One Ar atom in densified glassy SiO₂ (diffusion bottleneck of a single cell, in an Si10O10 ring, centered 1.99 Å from the closest atom of the guest-free glass, closest contact d(Ar–O) = 2.53 Å) was studied in PBE0-D3(BJ) on r2SCAN+rVV10 geometries (remark: not checked against measurements; the glass is a bond-switching model), where its activation energy for permeation, from the gas phase to the top of the easiest path through the glass equals 2.39 eV and its diffusion activation energy ED (maximum along the most favourable pathway through the glass, measured from the most stable site) equals 2.26 eV.